First-principles data

gaseous (SiMeCl2)2, name: 1,1,2,2-tetrachloro-1,2-dimethyldisilane; r2SCAN-D4//ωB97X-D3(BJ) (remark: not checked against measurements); anion vertical detachment energy 2.10 eV
fluorinated α-Al2O3(0001), θ(F) = 15.3 nm⁻², reaction AlCl* + F* + SiCl4(g) → AlCl2* + SiFCl3(g) at a top Al atom (originally bonded to 3 O and 3 F), lateral cell area of 1.37 nm²; HSE06-D3(BJ)//r2SCAN+rVV10 (remark: not checked against measurements; a state may be metastable); reaction energy of the ligand's uptake 0.68 eV
two H at a single O vacancy site in amorphous In Ga Zn oxide with In, Ga and Zn in the atomic ratio 2:1:1; HISS (remark: a learned potential made the glass; not checked against measurements); standard deviation over sites of the lowest single-hop barrier (charge 0, H moves among the metals) 0.29 eV; standard deviation over sites of the lowest single-hop barrier (charge 0, from two H on metals to one H on metal and a hydroxyl) 0.52 eV
Al1 N1, N self-interstitial (N_i), charge +1, spin 1, about Cs symmetry, nucleus: Al with 4 N at 1.85 to 1.92 Å, 1.92 Å from the atom with the most spin; HSE06 (remark: the isotropic part lacks core polarization); isotropic ²⁷Al hyperfine coupling a 19.6 MHz; axial ²⁷Al hyperfine coupling b (A∥ = a + 2b) 4.30 MHz
α-quartz SiO2, vacancy–vacancy complex (VO–VO), charge +1, spin 1/2, about C1 symmetry, nucleus: Si with 2 O at 1.64 Å and 1 Si at 2.41 Å, with the most spin; HSE06 (remark: this charge is never the stable one; the isotropic part lacks core polarization); principal ²⁹Si hyperfine value (smallest in size) -643 MHz; principal ²⁹Si hyperfine value (middle in size) -649 MHz; principal ²⁹Si hyperfine value (largest in size) -839 MHz
SnO2:P (P42/mnm, 4.17% of the Sn sublattice, [P] = 1.1×10²¹ cm⁻³), neutral dopants arranged periodically, fixed undoped r2SCAN cell, without spin-orbit interaction; HSE06 on r2SCAN geometries (remark: this method missed its lab check); computed change in the band gap on doping (between the host-like band edges) -0.434 eV
isolated neutral Cu–Rb atom pair, lowest electronic state found, relative to the separated-atom limit; scalar-relativistic CCSD(T) (remark: not checked against measurements); interaction energy (1.4 Å apart) 18.59 eV; interaction energy (1.5 Å apart) 11.87 eV; interaction energy (1.6 Å apart) 7.523 eV; interaction energy (1.8 Å apart) 2.846 eV; interaction energy (2 Å apart) 0.724 eV; interaction energy (2.2 Å apart) -0.373 eV
bare Mo(110), C atom (in CH3; bonded to 3 H, and to 3 Mo of the surface) of reacted SiMe2(NMe2)2 (split into C5H15N2Si (on Mo) and CH3 (on Mo)), coverage 0.89 per nm²; RPBE ΔSCF on r2SCAN+rVV10 geometries (remark: its lab check passed, but had no case like this; other products may be lower); core-level C 1s binding energy (from the Fermi level, calibrated to one measured line) 284.32 eV